DFT results

rev-vdW-DF2 predicts that B-doped stepped Rh(211) (one dopant atom on the Rh site 0.7 Å below the surface) (boron relaxes away from the ideal site) (remark: metastable, as a structure with a displaced host atom lies lower) has a height of B above the clean surface's top atoms of -1.55 Å, a displacement of B from the lattice site of 1.09 Å, a distance from B to the nearest Rh of 2.06 Å, a Bader charge of B of 0.26 e and a largest displacement of a host atom of 0.10 Å.
rev-vdW-DF2 predicts that the TS for inward diffusion of B at Cu(111) (2.0 B atoms per nm², between the lowest-energy site up to 2.15 Å below the surface and the lowest-energy site 2.15–4.3 Å below it) has a height of B above the clean surface's top atoms of -1.05 Å, a distance from B to the nearest Cu of 2.01 Å and a Bader charge of B of -0.12 e.
rev-vdW-DF2 gives the transition state for diffusion of B into the Si-terminated C54-TiSi2(111) surface (axes a < b < c, 1.5 B atoms/nm², between its most stable site on the surface and that up to 2.15 Å deep) (remark: the clean surface is partly reconstructed) a height of B above the clean surface's top atoms of -0.38 Å, a distance from B to the nearest Si of 1.99 Å, a distance from B to the nearest Ti of 2.17 Å and a Bader charge of B of -1.39 e.